First-principles data

Q: What does RPBE give for a single Al adatom on Au(111) (remark: the same calculation in r2SCAN+rVV10 missed its lab check on barriers)?
A: The hopping diffusion barrier in the easiest direction is 0.053 eV and the barrier for exchange with a surface atom is 0.050 eV.

Q: What does rev-vdW-DF2 give for a single Y adatom on monolayer MoS2 (remark: the same calculation in r2SCAN+rVV10 missed its lab check on barriers)?
A: The hopping diffusion barrier in the easiest direction is 0.352 eV.

Q: What does HSE06//r2SCAN+rVV10 give for a single Al atom adsorbed on Si(111) with a monolayer of H (one atop each top-layer Si atom) (remark: the same calculation in r2SCAN+rVV10 missed its lab check on barriers; the adatom is only metastable, as it can react with the surface; the program warned about an electronic state)?
A: The hopping diffusion barrier in the easiest direction is 0.059 eV.

Q: What does RPBE give for a single Cu adatom on Co(0001) with In in a quarter of its top layer (remark: not checked against measurements; the added element's arrangement is assumed)?
A: The hopping diffusion barrier in the easiest direction is 0.478 eV.

Task: estimate the RPBE result for a single Mo atom adsorbed on the Rh(111) surface at a biaxial tensile strain of 3% (remark: not checked against measurements).
Answer: hopping diffusion barrier in the easiest direction 0.451 eV

Task: estimate the RPBE result for a single Mo adatom on the Pd(100) surface (remark: the same calculation in r2SCAN+rVV10 missed its lab check on barriers; the adatom is metastable, as it's lower once it enters or rearranges the surface; the program warned about an electronic state; functionals disagree on its spin; the slab's magnetism may be an artefact).
Answer: hopping diffusion barrier in the easiest direction 1.541 eV and barrier for exchange with a surface atom 0.033 eV

Task: estimate the RPBE result for a single O adatom on the Cu(111) surface (remark: the same calculation in r2SCAN+rVV10 missed its lab check on barriers).
Answer: hopping diffusion barrier in the easiest direction 0.373 eV

Q: What does HSE06//r2SCAN+rVV10 give for a single Zn adatom on bare GaN(10-10) (remark: the same calculation in r2SCAN+rVV10 missed its lab check on barriers)?
A: The hopping diffusion barrier in the easiest direction is 0.621 eV and the hopping diffusion barrier in the second easiest direction is 0.798 eV.

Q: What does RPBE give for a single Cl atom adsorbed on the distorted bare (100) surface of cubic TaN (remark: the same calculation in r2SCAN+rVV10 missed its lab check on barriers; the program warned about an electronic state; a soft, vacancy-free slab, unlike the real crystal)?
A: The hopping diffusion barrier in the easiest direction is 0.415 eV and the hopping diffusion barrier in the second easiest direction is 0.583 eV.

Task: estimate the RPBE result for a single Ru adatom on Ta(110) with Al in a quarter of its top layer (remark: not checked against measurements; the added element's arrangement is assumed).
Answer: hopping diffusion barrier in the easiest direction 1.042 eV and barrier for exchange with a surface atom 1.251 eV

Q: What does RPBE give for a single Mo adatom on Ru(0001) with W in a quarter of its top layer (remark: not checked against measurements; the added element's arrangement is assumed)?
A: The hopping diffusion barrier in the easiest direction is 0.828 eV.

Task: estimate the RPBE result for a single Mo adatom on the Ir(110) surface (remark: the same calculation in r2SCAN+rVV10 missed its lab check on barriers).
Answer: hopping diffusion barrier in the easiest direction 0.786 eV, hopping diffusion barrier in the second easiest direction 1.552 eV and barrier for exchange with a surface atom 0.811 eV

Task: estimate the GGA-PBEsol result for Mn/β-Si3N4(0001) (single adatom, clean surface) (remark: the same calculation in r2SCAN+rVV10 missed its lab check on barriers; the surface is metastable, as it has a lower form).
Answer: hopping diffusion barrier in the easiest direction 1.625 eV

Task: estimate the GGA-PBEsol result for a single F adatom on the Ti(0001) surface (remark: the same calculation in r2SCAN+rVV10 missed its lab check on barriers; the program warned about an electronic state).
Answer: hopping diffusion barrier in the easiest direction 0.352 eV

Q: What does RPBE give for W/RuAl(110) (single adatom, bare surface) (remark: the same calculation in r2SCAN+rVV10 missed its lab check on barriers)?
A: The hopping diffusion barrier in the easiest direction is 1.576 eV.

Task: estimate the r2SCAN+rVV10 result for a single Mo adatom on W(110) with Mn in a quarter of its top layer (remark: not checked against measurements; the added element's arrangement is assumed).
Answer: hopping diffusion barrier in the easiest direction 0.813 eV

Q: What does GGA-PBEsol give for Mn/AlN(10-10) (single adatom, bare surface) (remark: the same calculation in r2SCAN+rVV10 missed its lab check on barriers)?
A: The hopping diffusion barrier in the easiest direction is 0.324 eV and the hopping diffusion barrier in the second easiest direction is 1.424 eV.

Q: What does RPBE give for a single Ru adatom on Mo(110) with Mg in a quarter of its top layer (remark: not checked against measurements; the added element's arrangement is assumed)?
A: The hopping diffusion barrier in the easiest direction is 1.599 eV and the barrier for exchange with a surface atom is 1.623 eV.

Q: What does RPBE give for a single Ir adatom on clean NiSi(010) (Pnma setting with b as the shortest axis) (remark: the same calculation in r2SCAN+rVV10 missed its lab check on barriers; the adatom is metastable, as it's lower once it enters or rearranges the surface; probably depends on the cell's size; the thin slab distorts; the surface is metastable, as it has a lower form)?
A: The hopping diffusion barrier in the easiest direction is 1.602 eV and the hopping diffusion barrier in the second easiest direction is 2.886 eV.

Q: What does r2SCAN+rVV10 give for an isolated Si adatom on NH-terminated TiN(111) (1 ML NH on the sites of the next N layer) (remark: this method missed its lab check on barriers; an idealized termination)?
A: The hopping diffusion barrier in the easiest direction is 0.837 eV.

Task: estimate the r2SCAN+rVV10 result for a single Ir adatom on clean α-Al2O3(0001) (remark: this method missed its lab check on barriers; assumes that the spin changes freely along the path).
Answer: hopping diffusion barrier in the easiest direction 0.345 eV

Task: estimate the r2SCAN+rVV10 result for a single Ag adatom on one layer of pseudomorphic Ag on Pt(111) (remark: not checked against measurements; the slab's magnetism may be an artefact; the added element's arrangement is assumed).
Answer: hopping diffusion barrier in the easiest direction 0.055 eV

Q: What does rev-vdW-DF2 give for Ir/NiAl(110) (single adatom, bare surface) (remark: the same calculation in r2SCAN+rVV10 missed its lab check on barriers)?
A: The hopping diffusion barrier in the easiest direction is 0.662 eV.

Q: What does r2SCAN+rVV10 give for a single Pt adatom on graphene (remark: this method missed its lab check on barriers)?
A: The hopping diffusion barrier in the easiest direction is 0.176 eV.

Q: What does HSE06//r2SCAN+rVV10 give for Mo/MgO(100) (single adatom, bare surface) (remark: the same calculation in r2SCAN+rVV10 missed its lab check on barriers)?
A: The hopping diffusion barrier in the easiest direction is 0.144 eV.